DFT results

Task: estimate the TASK result for the H-decorated V_P near the In-terminated interface of Al2O3 on InP(001) (2.0 Å into the InP from interface 1, the upper cation-terminated (001) face of InP against Al2O3) (remark: one site in one model; shallow levels aren't counted; the passivant doesn't stay bonded at the defect; includes a wider rearrangement of the stack; its depth differs with its charge).
Answer: preferred charge state in the p-type limit (Fermi level at the InP VBM) 2 e and stable charge state for the Fermi level at the InP conduction band minimum -2 e